Calculations on ordered Sc0.75In0.25N (Cmmm) (+2.4% isotropic strain within the (001) plane) with WC yield a calculated band gap of 0.61 eV.
Calculations on Cu2O (Pn-3m) with GW (G₀W₀@PBE) yield a calculated band gap of 1.24 eV. As measured, it has a band gap of 2.17 eV (300 K, direct).
Calculations on C15b Be5Au with PBE yield a calculated band gap of 0.00 eV.
With PBE0, we obtain for B5P3As2 (R3m) (+2% isotropic strain within the (0001) plane) a calculated band gap of 2.48 eV.
Calculations on GeZr2O6 (I4/mmm) (lattice fixed to that of NbZr2O6) with PBE yield a calculated band gap of 0.00 eV.
Calculations on NbW2Si6 (C222) with revTPSS yield a calculated band gap of 0.00 eV.
Calculations on ordered Mg0.75Zn0.25S (Pm-3m) with PBEsol (remark: doubtful: the gap is so narrow that the bands may be crossed or inverted) yield a calculated band gap of 0.04 eV.
With r2SCAN, we obtain for ZnSiO3 (C2/m) (uniaxial strain ε = +1% along [010]) a calculated band gap of 3.57 eV.